DFT results

r²SCAN gives full-Heusler Co2HfSi a shear elastic modulus of 90 GPa and an elastic modulus of 236 GPa.

an optimally tuned hybrid (PBE-based) predicts that tetragonal GeSe2 (P42/nmc) has a tuned short-range exact-exchange mixing parameter of 29.7 % and a WF spread Ω for the orbital used to tune the hybrid of 2.26 Å².

r²SCAN predicts that rhombohedral Co5Au2Al6 (R-3m) has a formation enthalpy of -0.42 eV atom⁻¹.

r²SCAN gives hexagonal Mo2Tc2C3 (P-6m2) an average volume per atom of 10.8 Å³ per atom.

r²SCAN predicts that monoclinic Ti2TaN3 (C2/m) has a shear elastic modulus of 181 GPa and an elastic modulus of 454 GPa.

r²SCAN predicts that Mg2SbN3 (C2/c) has a formation enthalpy of -0.50 eV atom⁻¹.

HSE06 predicts that scheelite-type HoAsO4 (remark: 4f levels left out) has a theoretical smallest direct gap of 6.10 eV and a theoretical band gap with SOC of 6.09 eV.

r²SCAN gives rhombohedral Sr4RuO6 (R-3c) a formation enthalpy of -2.59 eV atom⁻¹.